At the r2SCAN+rVV10 level, In7As5S3 (Cm) shows an aa component of the lattice thermal conductivity tensor at room temperature (BTE with r2SCAN force constants) of 7.24 W/(m·K), a lattice thermal conductivity along the b axis at room temperature (BTE, r2SCAN) of 6.97 W/(m·K), a c-axis lattice thermal conductivity at room temperature from the Boltzmann transport equation with r2SCAN of 4.84 W/(m·K), a MFP below which phonons contribute 50% of κ<sub>lat</sub> at room temperature (r²SCAN, BTE) of 152.9 nm, a κ<sub>L</sub> (avg., isotopically pure, 300 K, r2SCAN-BTE) of 6.36 W/(m·K) and a fractional four-phonon contribution to the inverse lifetime of heat-carrying phonons at room temperature from Boltzmann transport theory at the r2SCAN level of 13.6 %.